Calculated properties

We ran HSE06 on r²SCAN geometries on an O atom (neighbours Ga at 1.82 Å (which has 3 O), In at 2.18 Å (5 O), In at 2.18 Å (6 O); 3.13 Å from the defect) at an O vacancy (charge +1; the missing O was bonded to 3 In and 1 Ga; nearest metals In at 1.7 Å, Ga at 2.0 Å, In at 2.5 Å, In at 2.5 Å and Zn at 3.3 Å) in low-density a-InGaZnO4 (ρ = 5.53 g/cm³) (remark: not checked against measurements; a learned potential made the glass; this form is never the stable one in HSE06) and found that its isotropic component of the ¹⁷O hyperfine tensor is -33.9 MHz, its principal ¹⁷O hyperfine coupling constant of smallest magnitude is -22.7 MHz, its principal ¹⁷O hyperfine coupling constant of intermediate magnitude is -23.0 MHz and its ¹⁷O hyperfine tensor eigenvalue of greatest magnitude is -56.0 MHz.